DFT results

formula	system	functional	remark	result
non-crystalline In-Ga oxide of metal composition In:Ga = 1:2	Ga atom (bonded to 5 O; 3.61 Å from the defect) at an O vacancy holding two H (charge 0; as two H on metals; the missing O was bonded to 2 In and 1 Ga; nearest metals Ga at 1.9 Å, Ga at 2.7 Å, In at 2.9 Å, Ga at 3.2 Å and In at 3.3 Å)	HSE06 on r2SCAN geometries	such values missed their lab check; a learned potential made the glass	C_Q(⁷¹Ga) 23.7 MHz
OH-terminated anatase TiO2(001) (4.7 terminal OH nm⁻²)	Si atom (bonded to 4 Cl, and to O of the surface) of intact adsorbed SiCl4, adsorption density 0.78 nm⁻²	HSE06 ΔSCF on r2SCAN+rVV10 geometries	its lab check passed, but had no case like this; the real surface's full reconstruction is left out	binding energy Eb of the silicon 2p3/2 level with respect to the vacuum level of the surface without adsorbates (calibrated to one measured line) 108.96 eV
bare monoclinic WO3(001)	ordered monolayer of the thiol C6HF5S (R-SH → RS* + H*, R = pentafluorophenyl, H* on a surface anion), 3.69 molecules per nm², 2 per cell	rev-vdW-DF2	protons moved, so the layer isn't quite the equation's product	average number of bonds between adsorbate and surface, Nb 1 per molecule; mean molecule–substrate sulfur–tungsten bond distance 3.04 Å
non-crystalline In-Ga oxide of metal composition In:Ga = 1:1	O atom (bonded to 2 In and 1 Ga; 2.78 Å from the defect) at an O vacancy (charge 0; the missing O was bonded to 1 In and 2 Ga; nearest metals In at 1.3 Å, Ga at 1.6 Å, In at 3.5 Å, Ga at 3.5 Å and Ga at 3.5 Å)	r2SCAN	such values missed their lab check; a learned potential made the glass; includes a lasting rearrangement of the glass	¹⁷O NMR quadrupolar coupling parameter C_Q 5.27 MHz; asymmetry parameter of the nuclear quadrupole interaction 0.22